Relaxed structures from a DFT study of the gas-phase protolysis WO(OH)2F2 + H2O → WO(OH)3F + HF

They can include metastable forms and fragments. Learned potentials proposed many of the starting structures.

A free molecule (2 F, 2 H, 3 O and 1 W atoms, singlet), relaxed in ωB97X-D3(BJ):
8
pbc="F F F"
W 0.411 -0.172 -0.007
F 0.249 -1.326 -1.486
F 0.687 -1.763 0.937
O -0.965 0.787 -0.898
H -1.159 0.552 -1.814
O -0.13 0.683 1.559
H -0.982 0.681 2.008
O 1.89 0.559 -0.3

A free molecule (1 F, 3 H, 4 O and 1 W atoms, singlet), relaxed in ωB97X-D3(BJ):
9
pbc="F F F"
W 0.048 -0.207 -0.297
F 0.747 -1.339 1.073
O -1.598 -0.601 0.57
H -1.603 -1.282 1.254
O -0.73 1.297 -1.08
H -1.029 2.108 -0.655
O 1.61 0.805 0.094
H 2.273 0.417 0.677
O 0.283 -1.198 -1.635

The reactants' complex (2 F, 4 H, 4 O and 1 W atoms, singlet), relaxed in ωB97X-D3(BJ):
11
pbc="F F F"
W 0.781 0.239 -0.042
F 1.048 -0.612 -1.713
F 1.134 -1.513 0.593
O -0.108 1.612 -0.97
H -0.918 1.444 -1.466
O -0.216 0.514 1.563
H 0.211 0.909 2.33
O 2.225 1.016 0.306
O -1.337 -0.871 -0.394
H -1.681 -0.976 0.507
H -1.14 -1.764 -0.715
